First-principles data

Calculations on the gas-phase dissociative ionization e⁻ + P(iPr)Cl2 → P(iPr)Cl⁺ + Cl + 2 e⁻ with ωB97M-V//ωB97X-D3(BJ) (remark: not checked against measurements) yield a thermodynamic threshold energy at 0 K of 11.31 eV.

With B2GP-PLYP-D3(BJ)//ωB97X-D3(BJ), we obtain for the gas-phase DI channel e⁻ + TiCl₂(NH₂)₂ → 2e⁻ + TiCl(NH₂)₂⁺ + Cl (remark: not checked against measurements) a thermodynamic threshold energy at 0 K of 11.44 eV.